RPBE at r2SCAN's lattice predicts that the H–Ga complex (H_{i}–Ga_{Si}) in diamond cubic silicon [Fd-3m, no. 227] (charge 0, Cs symmetry) has a H–Si bond length at the defect (64-site supercell, single k-point) of 1.523 Å.
HSE06-D3(BJ)//r2SCAN+rVV10 gives the reaction La(HCOO)2* + F* → La vacancy + LaF(HCOO)2(g) at a top La atom (originally bonded to 9 F) on LaF3 (0001) (1.33 nm² cell) (remark: not checked against measurements) an E_des(etch product) of 5.87 eV.